Calculated properties

## Al substituting for Si at the Σ9 (221)[1-10] symmetric tilt grain boundary in fluorite CoSi2, solute replacing Si at 2.0 Å from the GB plane, coverage of 1 atom per 1.27 nm²
r2SCAN meta-GGA results
remark: not checked against measurements
energy change on moving the solute from a substitutional site in bulk CoSi<sub>2</sub> to the segregation site: 0.11 eV